Computed values

TaBr5 on α-cristobalite SiO2(101) with 4.9 single silanols per nm², adsorbed without dissociation, 0.61/nm² | r²SCAN+rVV10 | distortion energy of the surface on adsorption 0.18 eV | deformation energy of the adsorbate 0.37 eV | interaction term of the adsorption energy, with adsorbate and surface in their deformed geometries -1.66 eV | E_ads,nl (nonlocal dispersion part of the adsorption energy) -0.50 eV | change in zero-point energy upon adsorption 0.01 eV | highest harmonic vibrational frequency of the adsorbate 269 cm^-1
an O vacancy holding one H in amorphous InGaZnO4, mean over sites | r2SCAN (remark: a learned potential made the glass; not checked against measurements) | energy of reaction per H for incorporation of H from H2 gas into the vacancy, q = 0 before and +1 after filling, EF at CBM (negative = exothermic) -0.72 eV | energy of reaction per H for incorporation of H from H2 gas into the vacancy, q = +2 before and +1 after filling, EF at CBM (negative = exothermic) -0.30 eV
β-Si3N4(0001) with 6.0 NH2 and 6.0 NH per nm², C atom (in C4H14N3Zr; bonded to 3 H and N; one of 4 alike) of the adsorbed product of the step N-Zr(NMe2)3* + NH3 → N-Zr(NH2)(NMe2)2* + HNMe2 (earlier: Zr(NMe2)4 binds at N-H and loses NMe2 as HNMe2), coverage 0.67 per nm² | r²SCAN on r²SCAN+rVV10 geometries (remark: the product may have lower forms) | Bader charge on C in the ground state 0.37 e | atoms-in-molecules (AIM) charge on C with the core vacancy present and its charge counted -0.76 e | screening electrons gained by the adsorbate with the core hole (Bader count, which overstates charge transfer) 0.11 | spread of initial-state C 1s binding-energy shifts over like sites (maximum minus minimum) 0.31 eV
amorphous mixed oxide of indium, gallium and zinc in the atomic proportions 1:3:6, O atom (bonded to 1 Ga and 2 Zn; 2.54 Å from the defect) at interstitial H (charge -1; as H on metal; nearest metals Zn at 1.7 Å, In at 1.9 Å, Zn at 2.8 Å, Zn at 2.9 Å and Zn at 3.2 Å) | r2SCAN (remark: not checked against measurements; a learned potential made the glass; usually not the lowest form at this charge; without the cell's charged background, about 0.2 eV higher per unit of positive charge; with the core hole its sign may differ) | initial-state chemical shift of the O 1s binding energy from its mean in the defect-free film -0.02 eV | initial-state O 1s core-level binding energy shift relative to the same atom in the defect-free structure -0.26 eV
interstitial fluorine in amorphous gallium zinc oxide (Ga:Zn = 5:1), at a site where it rests at charge -1 as a fluoride ion, with F bonded to Ga at 1.87 Å, Fermi level at the conduction band minimum, against ½F2 | DD-PBE0 (remark: a learned potential made the glass; not checked against measurements; one site in one model) | defect formation energy E^f[X^q] for q = -1 -4.19 eV
the gas-phase reaction PtF6 → PtF5 + F | optB88-vdW//PBE0-D3(BJ) (remark: not checked against measurements; spin-orbit coupling is treated only roughly) | enthalpy of reaction at 298 K 289.9 kJ/mol
reaction MoO2Cl2(g) + 2/3 NH3(g) → Mo(s) + 1/3 N2(g) + O2(g) + 2 HCl(g) | optB88-vdW//rev-vdW-DF2 (remark: this method missed its lab check, putting depositions too far uphill) | ΔE_elec of reaction 6.13 eV | ΔG_rxn (200 °C, each gas at 1 bar) 4.90 eV | ΔG_rxn (300 °C, each gas at 1 bar) 4.69 eV | ΔG_rxn (400 °C, each gas at 1 bar) 4.48 eV
reaction chain-C6* → CCCCC* + C* on Si-terminated tetragonal WSi2(112), chain-C6: a chain of bare carbon atoms | harmonic transition-state theory on optB88-vdW//rev-vdW-DF2 (remark: the same calculation in rev-vdW-DF2 missed its lab check on barriers; the surface itself rearranges; only an estimate, as no saddle converged) | log10(kf/s⁻¹) at 200 °C -4.6 | log10(kf/s⁻¹) at 300 °C -1.4 | log10(kf/s⁻¹) at 400 °C 0.9 | log10 kb (s⁻¹ per site, unit coverages) at 300 °C 3.7
HfO2 (Pca21), interstitial K | r2SCAN (remark: a lower state may be missing) | N_unpaired (q = +1) 0.0 | N_unpaired (q = 0) 1
a bilayer of MoSSe (S-Mo-Se from the bottom) on MoSSe (Se-Mo-S from the bottom) midway between AbA BcB and AbA CaC stacking, sites lettered from the bottom, anions in capitals, in an applied vertical field D/ε0, positive upward, atoms held fixed | r²SCAN+rVV10 (remark: not checked against measurements) | energy relative to AbA BcB stacking at -2 V/nm 16.48 meV per unit cell | energy relative to AbA BcB stacking at -1 V/nm 16.16 meV per unit cell | energy relative to AbA BcB stacking at -0.4 V/nm 15.97 meV per unit cell | energy relative to AbA BcB stacking at 0 V/nm 15.84 meV per unit cell | energy relative to AbA BcB stacking at 0.4 V/nm 15.70 meV per unit cell | energy relative to AbA BcB stacking at 1 V/nm 15.50 meV per unit cell
V_O in a-In-Ga-Zn-O (In:Ga:Zn = 4:1:1), average over sites | DD-PBE0 (remark: a learned potential made the glass; not checked against measurements; only 8 of 28 sites gave a value; in r2SCAN it would probably ionise first at most sites; a larger cell would probably lower r2SCAN's barrier at most sites) | Em,min for one vacancy hop, q = 0 1.60 eV
contact between the (111) face of face-centered cubic copper and the (112) face of Pt2Si in space group I4/mmm, sequence from the lowest layer up, 16:4 near-coincidence of surface cells, strains within 2.4%, 10° rotation between one crystal's close-packed rows and the next's | PBEsol + SOC + Landauer transport (remark: the same calculation in r2SCAN missed its lab check on sharp joins of pure metals; an idealized interface) | area-specific resistance 1.16 fΩ m² | electron reflection coefficient R (mean), bottom Cu side incidence 60.9 % | mean electron reflection probability for incidence from the upper Pt2Si 39.8 % | Landauer conductance per unit area 0.4354 ×10¹⁵ S/m²
amorphous mixed oxide of indium, gallium and zinc in the atomic proportions 2:1:2, Ga atom (bonded to 4 O; 3.61 Å from the defect) at interstitial H (charge -1; as H on metal; nearest metals Zn at 1.7 Å, In at 1.8 Å, In at 2.4 Å, In at 3.1 Å and Zn at 3.6 Å) | r2SCAN (remark: not checked against measurements; a learned potential made the glass; usually not the lowest form at this charge; without the cell's charged background, about 0.2 eV higher per unit of positive charge; with the core hole its sign may differ) | initial-state chemical shift of the Ga 1s binding energy from its mean in the defect-free film -0.42 eV | initial-state Ga 1s core-level binding energy shift relative to the same atom in the defect-free structure -0.28 eV
ZnO (zinc oxide), N_O defect, charge +1, spin 1, about C1 symmetry, nucleus: Zn with 3 O at 1.93 to 1.96 Å and 1 N at 2.01 Å, 2.01 Å from the atom with the most spin, mean of 2 alike | PBEsol on HSE06 geometries (remark: this charge is never the stable one; the isotropic part lacks core polarization) | a_iso(⁶⁷Zn) -14.2 MHz | Zn-67 anisotropic HFCC A_dip (A∥ = A_iso + 2A_dip) 2.17 MHz
Ir(111)-(2×2) with 0.25 ML of O in fcc sites, Si atom (bonded to O and 3 Ir of the surface) of reacted SiH3 (split into Si (on Ir and O), OH (with O from the slab, with no bond to the surface) and 2 × H (on Ir)), coverage = 0.98/nm2 | r²SCAN on r²SCAN+rVV10 geometries (remark: other products may be lower) | Bader charge on Si in the ground state 2.24 e | atoms-in-molecules (AIM) charge on Si with the core vacancy present and its charge counted 1.13 e | screening electrons gained by the adsorbate with the core hole (Bader count, which overstates charge transfer) 2.11
native oxide of Co metal (wurtzite CoO(0001) model, 5.7 bridging OH groups per nm²), inhibitor layer of pyridine (bound by pyridine → pyridine*), A = 1.40 nm² per cell | optB88-vdW//r²SCAN+rVV10 (remark: r2SCAN+rVV10 missed its lab check on layers' densities and losses; this layer may not form; this method nearly closes the oxide's gap) | areal density at saturation (limit: no sites left, or further molecules bound more than 0.5 eV less strongly than the first) 2.8 molecules per nm²